1. In4NP2As (Pmm2): OFR2 calculated bandgap 0.00 eV
2. Mg2K2PAs (P4mm): DFT (r2SCAN) min. optical phonon freq. at Γ (imag. as negative) 101.4 cm-1, isotropic average of the lattice thermal conductivity tensor at 300 K 4.164 W/(m·K), phonon thermal conductivity perpendicular to the c-axis at 300 K 5.340 W/(m·K), lattice thermal conductivity κL along c at 300 K 1.813 W/(m·K), average lattice thermal conductivity of the isotopically pure crystal at 300 K 4.224 W/(m·K)